Computed values

Crystal & Space group & Case & Method & Highest power factor over relaxation time (300 K) [×10¹⁰ W/(m K² s)] & Highest power factor over relaxation time (600 K) [×10¹⁰ W/(m K² s)] & Highest power factor over relaxation time (900 K) [×10¹⁰ W/(m K² s)] \\
\hline
CuSCN & P63mc & holes & r²SCAN with spin–orbit coupling & 8.4 & 24 & 40 \\
TaRhCa$_{2}$O$_{6}$ & P2$_{1}$/c & holes & HSE06 with spin–orbit coupling & 16 & 27 & 31 \\